Simulation summary

In31MoSe40S8 (P1) by r2SCAN+rVV10 → formation energy from the elements -0.62 eV per atom
CsLa2Ir2Si8 (Cmmm) by DFT (r2SCAN) → formation energy from the elements -0.57 eV per atom
Zr2Sb (I4/mmm) by DFT (r2SCAN) → formation energy from the elements -0.74 eV per atom
CdI2-type titanium ditelluride by r2SCAN+D4 → formation energy from the elements -0.83 eV per atom; vs expt.: formation enthalpy = -0.736 eV/atom
Ga19BiAs20 (I-4) by r2SCANh → formation energy from the elements -0.42 eV per atom
ZnSc4N3 (P6_3/mmc) by DFT (r2SCAN) → formation energy from the elements -1.67 eV per atom
tungsten trioxide (P6_3) by DFT (r2SCAN) → formation energy from the elements -2.30 eV per atom; vs expt.: WO3 (monoclinic, P21/c): formation enthalpy = -842.7 kJ/mol (298 K)
Mn4Co4Rh4SnSb3 (P-43m) by DFT (r2SCAN) → formation energy from the elements -0.35 eV per atom
Li2CaC3 (I4/mmm) by DFT (r2SCAN) → formation energy from the elements -0.19 eV per atom
CoPdPt2 (R-3m) by DFT (r2SCAN) → formation energy from the elements -0.10 eV per atom
Ag22Cu8TiTa8MoTe40 (P-4) by DFT (r2SCAN) → formation energy from the elements -0.28 eV per atom
SrAgVO4 (P21/c) by DFT (r2SCAN) → formation energy from the elements -2.41 eV per atom
SnS (P213) by r2SCAN+rVV10 → formation energy from the elements -0.47 eV per atom; vs expt.: SnS (Pnma): formation enthalpy = -100 kJ/mol, or -0.518 eV/atom (298 K)
Ni2W(CN)8 (I4/mcm) by DFT (r2SCAN) → formation energy from the elements 0.34 eV per atom
Sr2NiO4 (Pnma) by DFT (r2SCAN) → formation energy from the elements -2.07 eV per atom
zinc metagermanate (C2/c) by hybrid DFT (HSE06) → formation energy from the elements -1.64 eV per atom